First-principles data

Q: What does r²SCAN molecular dynamics give for the recoil ejection of SiF2 from the surface of rearranged form of amorphous Si3N4 with NH2 and NH, then modified (added HF: 6.9 per nm²) (kick along the outward normal to the group SiF2 as a whole, which has 2 Si-N bonds to the surface and whose Si lies 3.41 Å below the highest atom, 1.16 nm² cell at 0 K) (remark: not checked against measurements; may be off, as the trajectory didn't conserve energy well; it passes close to another atom; a learned potential made the glass; the threshold for a recoil of one of its atoms alone could be quite different)?
A: The minimum recoil energy for the Si to leave as SiF3 is 14.2 eV.

Task: estimate the r²SCAN molecular dynamics result for the recoil ejection of ZnF from the surface of fluorinated wurtzite ZnO(0001), with 5.6 bridging F per nm² (kick along the outward normal to the group ZnF as a whole with ligands that it shared with its neighbours, which has 3 Zn-O, 1 Zn-F and 2 F-Zn bonds to the surface and whose Zn lies 1.10 Å below the highest atom, 1.08 nm² cell at 0 K) (remark: not checked against measurements; may be off, as the trajectory didn't conserve energy well; it passes close to another atom; the threshold for a recoil of one of its atoms alone could be quite different).
Answer: minimum recoil energy for the Zn to leave as ZnF2 6.11 eV

Task: estimate the r²SCAN molecular dynamics result for the recoil ejection of H from the surface of fully H-terminated Si(111) surface dosed with a further 3.5 H atoms per nm² (kick along the outward normal to the H atom, which has 1 H-Si bond to the surface and is outermost, 1.15 nm² cell at 0 K) (remark: this method missed its lab check on differences between elements' cohesive energies).
Answer: minimum recoil energy for ejection 4.00 eV and threshold recoil energy normalized to the frozen-atom removal energy 1.10

Task: estimate the r²SCAN molecular dynamics result for the recoil ejection of H from the surface of InP(100)-(2×2), ending in P dimers with one H each (kick along the outward normal to the H atom, which has 1 H-P bond to the surface and is outermost, 1.39 nm² cell at 0 K) (remark: not checked against measurements).
Answer: minimum recoil energy for ejection 3.44 eV and threshold recoil energy normalized to the frozen-atom removal energy 1.02

Q: What does r²SCAN molecular dynamics give for the recoil ejection of N from the surface of initially bare Mo(110), then modified (added N: 7.2 per nm²) (kick along the outward normal to the N atom, which has 3 N-Mo bonds to the surface and is outermost, 0.84 nm² cell at 0 K) (remark: this method missed its lab check on differences between elements' cohesive energies)?
A: The minimum recoil energy for ejection is 6.61 eV and the threshold recoil energy normalized to the frozen-atom removal energy is 1.04.

Q: What does r²SCAN molecular dynamics give for the recoil ejection of HfF5 from the surface of rearranged form of amorphous HfO2 with F, then modified (O replaced by 2 F: 5.0 per nm²) (kick along the outward normal to the group HfF5 as a whole with ligands that it shared with its neighbours, which has 2 Hf-F and 4 F-Hf bonds to the surface and whose Hf lies 1.82 Å below the highest atom, 1.19 nm² cell at 0 K) (remark: not checked against measurements; may be off, as the trajectory didn't conserve energy well; a learned potential made the glass; the threshold for a recoil of one of its atoms alone could be quite different)?
A: The minimum recoil energy for the Hf to leave as HfF4 is 7.52 eV.

Task: estimate the r²SCAN molecular dynamics result for the recoil ejection of Si(OH) from the surface of Si0.5Ge0.5(100) with Si–Ge dimers carrying OH on the Si and H on the Ge, the Si end alternating from side to side along the row (kick along the outward normal to the group Si(OH) as a whole, which has 2 Si-Ge and 1 Si-Si bonds to the surface and whose Si lies 2.13 Å below the highest atom, 1.22 nm² cell at 0 K) (remark: not checked against measurements; a weaker kick sends it skimming sideways, and might free it in the end; the threshold for a recoil of one of its atoms alone could be quite different).
Answer: minimum recoil energy for ejection 7.89 eV and threshold recoil energy normalized to the frozen-atom removal energy 1.33

Task: estimate the r²SCAN molecular dynamics result for the recoil ejection of O from the surface of initially bare Cu(111), then modified (added O: 1.5 per nm²) (kick along the outward normal to the O atom, which has 3 O-Cu bonds to the surface and is outermost, 0.66 nm² cell at 0 K) (remark: this method missed its lab check on differences between elements' cohesive energies; may be off, as the trajectory didn't conserve energy well).
Answer: minimum recoil energy for ejection 4.89 eV and threshold recoil energy normalized to the frozen-atom removal energy 1.04

Task: estimate the r²SCAN molecular dynamics result for the recoil ejection of Cl from the surface of GaN(0001), with three Cl for every four top Ga atoms (kick along the outward normal to the Cl atom, which has 2 Cl-Ga bonds to the surface and lies 0.24 Å below the highest atom, 1.05 nm² cell at 0 K) (remark: not checked against measurements; the fragment may still share charge with the slab where its flight was stopped).
Answer: minimum recoil energy for ejection 4.66 eV and threshold recoil energy normalized to the frozen-atom removal energy 1.07

Task: estimate the r²SCAN molecular dynamics result for the recoil ejection of O from the surface of pristine Al(110) after an uptake of 17.8 O atoms nm⁻² (kick along the outward normal to the O atom, which has 2 O-Al bonds to the surface and is outermost, 0.90 nm² cell at 0 K) (remark: this method missed its lab check on differences between elements' cohesive energies).
Answer: minimum recoil energy for ejection 10.5 eV and threshold recoil energy normalized to the frozen-atom removal energy 1.16

Task: estimate the r²SCAN molecular dynamics result for the recoil ejection of OH from the surface of hydroxylated α-Al2O3(0001), with 5.1 terminal OH and 5.1 bridging OH per nm² (kick along the outward normal to the group OH as a whole, which has 1 O-Al bond to the surface and whose O lies 0.61 Å below the highest atom, 1.37 nm² cell at 0 K) (remark: not checked against measurements; the threshold for a recoil of one of its atoms alone could be quite different).
Answer: minimum recoil energy for ejection 6.72 eV and threshold recoil energy normalized to the frozen-atom removal energy 1.13

Task: estimate the r²SCAN molecular dynamics result for the recoil ejection of SO2 from the surface of O-dosed single-layer MoS2, 11.5 O per nm² (kick along the outward normal to the group SO2 as a whole, which has 2 S-O bonds to the surface and whose S lies 3.55 Å below the highest atom, 1.40 nm² cell at 0 K) (remark: not checked against measurements; may be off, as the trajectory didn't conserve energy well; the threshold for a recoil of one of its atoms alone could be quite different).
Answer: minimum recoil energy for the S to leave as SO3 2.70 eV